Simulation summary

| Crystal | Symmetry | Case | Functional | Result | experiment |
|---|---|---|---|---|---|
| HfAuCu4 | No. 216 | (001) biaxial strain, ε = -1% | r²SCAN | density 12.93 g/cm³; mean distance to the nearest neighbour 2.547 Å; shortest distance from Au to its first shell of neighbours 2.831 Å; longest distance from Au to its first shell of neighbours 2.972 Å; strain normal to the (001) plane 0.935 % | - |
| RbN3 | No. 166 | - | HSE06 | density 2.202 g/cm³; mean distance to the nearest neighbour 1.640 Å; lattice constant a 4.478 Å; lattice constant c 16.60 Å; mean distance from the Rb site to its 6 nearest neighbours 3.037 Å | RbN3 (I4/mcm): density = 2.79 g/cm³ |
| LiSbTe2 | No. 166 | - | r²SCAN | density 5.557 g/cm³; mean distance to the nearest neighbour 3.051 Å; lattice constant a 4.325 Å; lattice constant c 21.24 Å; mean distance from the Li site to its 6 nearest neighbours 3.042 Å | - |
| Ti3Co | No. 194 | - | r²SCAN | density 5.662 g/cm³; mean distance to the nearest neighbour 2.641 Å; lattice constant a 5.545 Å; lattice constant c 4.461 Å; mean distance from the Co site to its 12 nearest neighbours 2.735 Å | - |
| Mo3In | No. 123 | - | r²SCAN | density 9.826 g/cm³; mean distance to the nearest neighbour 2.746 Å; lattice constant a 3.330 Å; lattice constant c 6.137 Å; mean distance from the Mo site to its first shell of neighbours 2.860 Å | - |
| BN | F-43m | +1.2% uniaxial strain along [001] | r²SCAN | density 3.467 g/cm³; mean distance to the nearest neighbour 1.569 Å; shortest distance from B to its first shell of neighbours 1.569 Å; longest distance from B to its first shell of neighbours 1.569 Å; mean transverse strain -0.203 % | unstrained BN (zinc blende (c-BN), F-43m): density = 3.47 g/cm³ |
| LaAgAlSi2 | No. 107 | - | r²SCAN | density 5.453 g/cm³; mean distance to the nearest neighbour 2.700 Å; lattice constant a 4.492 Å; lattice constant c 9.960 Å; mean distance from the Ag site to its 5 nearest neighbours 2.555 Å | - |
| Ta5VN6 | No. 174 | - | r²SCAN | density 13.04 g/cm³; mean distance to the nearest neighbour 2.067 Å; lattice constant a 5.161 Å; lattice constant c 5.740 Å; mean distance from the V site to its 6 nearest neighbours 2.121 Å | - |
| Ba3Ga2WO9 | No. 164 | - | r²SCAN | density 7.533 g/cm³; mean distance to the nearest neighbour 2.107 Å; lattice constant a 5.669 Å; lattice constant c 6.963 Å; mean distance from the Ga site to its 6 nearest neighbours 2.046 Å | - |
| BaSrFe2C6 | Fm-3m | - | PBEsol | density 5.766 g/cm³; mean distance to the nearest neighbour 2.106 Å; lattice constant a 7.779 Å; mean distance from the C site to its 2 nearest neighbours 1.945 Å | - |
| Te4As3PI4 | P3m1 | - | r2SCAN+D3(BJ) | density 5.614 g/cm³; mean distance to the nearest neighbour 2.803 Å; lattice constant a 8.034 Å; lattice constant c 6.740 Å; mean distance from As to its 6 nearest neighbours 2.912 Å; mean distance from P to its 6 nearest neighbours 2.872 Å | - |
| MoNiGe | No. 62 | - | r²SCAN | density 9.380 g/cm³; mean distance to the nearest neighbour 2.418 Å; lattice constant a 6.170 Å; lattice constant b 3.639 Å; lattice constant c 7.167 Å; mean distance from the Mo site to its 11 nearest neighbours 2.750 Å | - |